Calculated properties

ordered Ti₀.₅Hf₀.₅Si₂ (space group F222) was studied in DFT (PBEsol), where its ΔE_f equals -0.62 eV/atom.
ordered PtGe₀.₂₅Si₀.₇₅ (space group Pmn2₁) (+3.6% biaxial strain in the (010) plane) was studied in revPBE, where its theoretical electronic band gap equals 0.00 eV.
Cu₄As₂Se (space group P6̄m2) was studied in DFT (PBEsol), where its density of electronic states g(E) within roughly 0.2 eV on either side of the Fermi level equals 0.550 states/eV per atom.
Within EAM (force field), Fe₂Co₂Pd intermetallic (space group R3m) is found to have a lowest ω_opt(Γ) (< 0 if imaginary) of 62.35 cm^-1.